DFT results

| formula | symmetry | case | functional | remark | surface energy per unit area [J m⁻²] |
|---|---|---|---|---|---|
| TiNbO₄ (100) | Cmmm | 13.2 Å thick | optB86b-vdW+U | doubtful: it includes the strain energy of another functional's geometry | 0.99 |
| ilmenite CdTiO3 | R-3 | (10-11) surface, 8.7 Å film | PET-OMat-S (machine-learned potential) | - | 0.90 |